Sn2SSe3 in P3m1, biaxially strained by -1% in the (0001) plane / LDA / elastic strain energy 1.673 meV per atom / mean in-plane stress (negative in compression) -1.160 GPa
hexagonal gadolinium oxide, ε_[11-20] = -3%, uniaxial / MACE-MPA-0+D3(BJ) (machine-learned potential) / elastic strain energy 3.099 meV per atom / σ (uniaxial, tension positive) -2.276 GPa
HgZn2S3 in P3m1, +1% biaxial strain in the (0001) plane / PET-MAD-S 1.6 (machine-learned potential) / elastic strain energy 1.572 meV per atom / mean in-plane stress (negative in compression) 1.142 GPa
Ge3Si in P3m1, biaxially strained by -1.2% in the (0001) plane / GFN1-xTB (tight binding) / elastic strain energy 3.439 meV per atom / mean in-plane stress (negative in compression) -1.980 GPa
ZrTi3O8 in P-4m2, +2.4% biaxial strain in the (001) plane, other dimensions held / PBE / elastic strain energy 17.28 meV per atom / mean in-plane stress (negative in compression) 9.113 GPa
OsSb2 in Pnnm, +1% uniaxial strain along [100] / PET-OMat-S (machine-learned potential) / elastic strain energy 1.204 meV per atom / σ (uniaxial, tension positive) 1.805 GPa
WMoSe2Te2 in P3m1, biaxially strained by +1.5% in the (0001) plane / rev-vdW-DF2 / elastic strain energy 5.352 meV per atom / mean in-plane stress (negative in compression) 2.546 GPa
α-quartz SiO2 in P3221, +3.6% biaxial strain in the (0001) plane / Tersoff (force field) / elastic strain energy 11.56 meV per atom / mean in-plane stress (negative in compression) 3.745 GPa
Ba2ZrTiO6 in Pmm2, -2.25% biaxial strain in the (001) plane / rigid-ion Morse (force field) (remark: doubtful) / elastic strain energy 16.49 meV per atom / mean in-plane stress (negative in compression) -8.922 GPa
In5Bi3 in I4/mcm, -3% uniaxial strain along [110] / LDA (remark: doubtful) / elastic strain energy 3.599 meV per atom
TlI-type tin monosulfide, ε_[001] = -1.6%, uniaxial / rev-vdW-DF2 / elastic strain energy 1.314 meV per atom / σ (uniaxial, tension positive) -1.058 GPa
Si5C4Ge in I-4, biaxially strained by +1% in the (001) plane / rev-vdW-DF2 / elastic strain energy 2.510 meV per atom / mean in-plane stress (negative in compression) 3.248 GPa
GeSnO4 in P21/c, biaxially strained by +0.8% in the (001) plane / rigid-ion Morse (force field) / elastic strain energy 1.933 meV per atom / mean in-plane stress (negative in compression) 3.594 GPa
TaNb3W4Mo4 in Cm, ε_[100] = +1.5%, uniaxial / PBE / elastic strain energy 3.002 meV per atom / σ (uniaxial, tension positive) 3.644 GPa
alpha-AuO2F6, uniaxial [100] strain of -3%, laterally clamped / rev-vdW-DF2 / elastic strain energy 2.496 meV per atom / σ (uniaxial, tension positive) -1.162 GPa
SnPb2Si3Ge6 in P31m, biaxially strained by -0.8% in the (0001) plane / PBEsol / elastic strain energy 1.412 meV per atom / mean in-plane stress (negative in compression) -1.128 GPa
Sn3GeO8 in Immm, biaxially strained by +1.5% in the (100) plane / SevenNet-l3i5+D3(BJ) (machine-learned potential) / elastic strain energy 4.517 meV per atom / mean in-plane stress (negative in compression) 4.013 GPa
PbSb2O6-type strontium metaantimonate in P-31m, biaxially strained by -2.4% in the (0001) plane / RPBE / elastic strain energy 14.65 meV per atom / mean in-plane stress (negative in compression) -6.222 GPa
BaCaTi2O6 in P4/mmm, +4.5% (001) biaxial strain, out-of-plane dimension fixed / rigid-ion Morse (force field) / elastic strain energy 50.37 meV per atom / mean in-plane stress (negative in compression) 13.10 GPa
M'-YTaO4 in P2/c, +2% biaxial strain in the (010) plane, other dimensions held / PET-OMat-S (machine-learned potential) / elastic strain energy 12.21 meV per atom / mean in-plane stress (negative in compression) 7.380 GPa
wurtzite CdSe in P63mc, +1.5% uniaxial strain along [0001] / LAK / elastic strain energy 1.350 meV per atom / σ (uniaxial, tension positive) 1.034 GPa
tetragonal BaNi2As2 in I4/mmm, uniaxial [110] strain of +2.4%, laterally clamped / MACE-MPA-0 (machine-learned potential) / elastic strain energy 2.855 meV per atom / σ (uniaxial, tension positive) 1.843 GPa
SRO in I4/mcm, biaxially strained by +1.6% in the (001) plane / MACE-MPA-0 (machine-learned potential) / elastic strain energy 3.334 meV per atom / mean in-plane stress (negative in compression) 2.634 GPa
Li2PdO2 in Immm, biaxially strained by +3% in the (100) plane / RPBE / elastic strain energy 8.880 meV per atom / mean in-plane stress (negative in compression) 4.064 GPa
Bi5SbSeTe8, 2D sheet, +0.75% uniaxial strain along the shortest lattice vector / MACE-MPA-0 (machine-learned potential) / elastic strain energy 0.260 meV per atom / 2D uniaxial stress σ (positive in tension) 0.338 N/m
KCd4P3 in R-3m, biaxially strained by -3% in the (0001) plane / PBEsol / elastic strain energy 17.35 meV per atom / mean in-plane stress (negative in compression) -4.124 GPa
HfSnSe2S2, sheet, +1.6% uniaxial strain in its plane, at right angles to a shortest lattice vector, other dimensions held / PET-OMat-S+D3(BJ) (machine-learned potential) / elastic strain energy 1.781 meV per atom / 2D uniaxial stress σ (positive in tension) 0.868 N/m
B19 TiPd in Pmma, +4.5% uniaxial strain along [010] / PET-MAD-S 1.6 (machine-learned potential) / elastic strain energy 14.75 meV per atom / σ (uniaxial, tension positive) 5.795 GPa
aluminum telluride in R3, [1-100], [0001] shear strain component = +3% / PBE / elastic strain energy 0.985 meV per atom / shear stress τ 0.322 GPa
α-gallium, biaxially strained by +2.4% in the (100) plane / SevenNet-l3i5 (machine-learned potential) / elastic strain energy 2.285 meV per atom / mean in-plane stress (negative in compression) 0.686 GPa
MgCdZn2O4 in Pmm2, -3% biaxial strain in the (100) plane, other dimensions held / LDA / elastic strain energy 24.09 meV per atom / mean in-plane stress (negative in compression) -10.64 GPa
Mg4ZnO5 in R-3m, biaxially strained by -3% in the (10-10) plane / SevenNet-l3i5+D3(BJ) (machine-learned potential) / elastic strain energy 18.89 meV per atom / mean in-plane stress (negative in compression) -11.37 GPa